{"formula": "iron titanium oxide (Fe8TiO14)", "sg": "R3, no. 146", "case": "gap: own, wavelength: 589, thickness: 500", "xc": "r²SCAN+U", "theoretical absorption onset offset E_onset − E_g [eV]": 0.18, "theoretical Kane energy at the minimum direct band gap [eV]": 0.03, "refractive index n (λ = 589 nm)": 2.82, "Δn(589 nm)": 0.174}
{"formula": "ordered Mg0.5Zn0.5Al2O4", "sg": "R-3m, no. 166", "case": "gap: G0W0, wavelength: 193, thickness: 500", "xc": "an independent-particle absorption spectrum (r²SCAN, shifted to G0W0's gap)", "theoretical absorption onset offset E_onset − E_g [eV]": 0.01, "refractive index n (λ = 193 nm)": 1.78, "Δn(193 nm)": 0.002}
{"formula": "Sr5Ru3H16", "sg": "R3m", "case": "gap: HSE06, wavelength: 589, thickness: 500", "xc": "an independent-particle absorption spectrum (r²SCAN, shifted to HSE06's gap)", "theoretical absorption onset offset E_onset − E_g [eV]": 0.35, "refractive index n (λ = 589 nm)": 2.13, "Δn(589 nm)": 0.000}
{"formula": "NdTiSbO6", "sg": "P-1", "case": "gap: HSE06, wavelength: 589, thickness: 500", "xc": "an independent-particle absorption spectrum (r²SCAN, shifted to HSE06's gap)", "remark": "4f levels left out", "theoretical absorption onset offset E_onset − E_g [eV]": 0.42, "refractive index n (λ = 589 nm)": 2.05, "Δn(589 nm)": 0.096}
{"formula": "KTl3Cr2V2Cl10F2", "sg": "P1", "case": "gap: HSE06, wavelength: 589, thickness: 500", "xc": "an independent-particle absorption spectrum (r²SCAN, shifted to HSE06's gap)", "theoretical absorption onset offset E_onset − E_g [eV]": 1.32, "refractive index n (λ = 589 nm)": 1.87, "Δn(589 nm)": 0.081}
{"formula": "silver aluminum tin telluride (AgAl27Sn14Te14)", "sg": "P1, no. 1", "case": "gap: own, wavelength: 1310, thickness: 500", "xc": "r2SCAN meta-GGA", "theoretical absorption onset offset E_onset − E_g [eV]": 0.11, "theoretical Kane energy at the minimum direct band gap [eV]": 0.12, "refractive index n (λ = 1310 nm)": 3.71, "Δn(1310 nm)": 0.343}